DFT results

When Ti₂ZrHf₃N₆ (P4/mmm, tetragonal) is calculated with PET-OMat-S (machine-learned potential), the heat of formation is -1.78 eV per atom.